Task: estimate the GGA-PBEsol result for Sn7S2Se5 (#12) (in the unit cell of Ge7S2Se5).
Answer: average DOS within approximately ±0.4 eV of the Fermi level 0.154 states/eV per atom

Q: What does optB86b-vdW give for GePb2C3 (#12)?
A: The calculated bandgap energy is 0.00 eV.